With r2SCAN, we obtain for a neutral Cr vacancy (V$_{Cr}$) in AuPt$_{6}$Cr (space group P4/mmm, #123) (32 atoms per supercell) a mean outward shift of the defect site's first shell of neighbours of -0.031 Å and a largest shift of a host atom of 0.056 Å. With r2SCAN, we obtain for a neutral Nb vacancy (V$_{Nb}$) (5-fold site) in Nb$_{2}$AlScO$_{8}$ (space group Cm, #8) (36 atoms per supercell) a mean outward shift of the defect site's first shell of neighbours of 0.122 Å and a largest shift of a host atom of 0.755 Å.